Computed values

## ZrZnInAl in No. 47, Au at the Zn position, 1 of 8 replaced
LDA results
density of states within about 0.4 eV of the Fermi level: 0.292 states/eV per atom

## TiNb$_2$Ga$_2$ in No. 127, (101) slab, 12.4 Å thin film
optB88-vdW results
work function: 4.1 eV